Computed values

[EV93] CuYSrSe3 (space group Cmcm, no. 63), Mn-on-Cu substitution, 1 in 6: cell spin magnetic moment = 4.015 μ_B, largest on-site spin moment = 3.609 μ_B
[hybrid DFT (HSE06)] MoTe2, Al-on-Mo substitution in a sheet, 1 in 12: cell spin magnetic moment = 1 μ_B, largest on-site spin moment = 0.629 μ_B